Computed values

conversion of adsorbed CH3OH to adsorbed CH3O plus adsorbed hydrogen on Ru(0001) covered beforehand by 1.3 DMPD per nm², 1.59 nm² cell, dmpd: 2,4-dimethylpentadienyl by rev-vdW-DF2 → d(O–H) at the transition state for the bond being cleaved 1.41 angstrom, magnitude of the imaginary frequency at the transition state in the rigid-slab approximation 1020 cm⁻¹, q_Bader(ads) at the TS -0.39 e, ZPE difference between transition state and initial state -0.22 eV
surface reaction H2O* → OH* + H* over Rh(211) in the presence of 1.7 adsorbed acac groups per nm², 1.78 nm² cell, acac: acetylacetonate by rev-vdW-DF2 → d(O–H) at the transition state for the bond being cleaved 1.55 angstrom, magnitude of the imaginary frequency at the transition state in the rigid-slab approximation 704 cm⁻¹, q_Bader(ads) at the TS -0.24 e, ZPE difference between transition state and initial state -0.20 eV
surface reaction H2O(ads) → OH(ads) + H(ads) on Al/Rh-terminated RhAl(110) initially covered with AlCl at 3.0 per nm², 1.01 nm² cell by rev-vdW-DF2 (remark: the search may have missed a lower arrangement of the layer) → d(O–H) at the transition state for the bond being cleaved 1.37 angstrom, magnitude of the imaginary frequency at the transition state in the rigid-slab approximation 1068 cm⁻¹, q_Bader(ads) at the TS -0.54 e, ZPE difference between transition state and initial state -0.18 eV
dissociation of adsorbed CH3OH into adsorbed CH3O and H on CO-precovered Ir(111) (3.9 CO per nm²), 1.03 nm² cell by rev-vdW-DF2 → d(O–H) at the transition state for the bond being cleaved 1.47 angstrom, magnitude of the imaginary frequency at the transition state in the rigid-slab approximation 889 cm⁻¹, q_Bader(ads) at the TS -0.18 e, ZPE difference between transition state and initial state -0.20 eV
dissociation of adsorbed COOH into adsorbed CO2 and H on the Al/Ru-terminated RuAl(110) surface by rev-vdW-DF2 → d(O–H) at the transition state for the bond being cleaved 1.42 angstrom, magnitude of the imaginary frequency at the transition state in the rigid-slab approximation 1429 cm⁻¹, q_Bader(ads) at the TS -0.59 e, ZPE difference between transition state and initial state -0.21 eV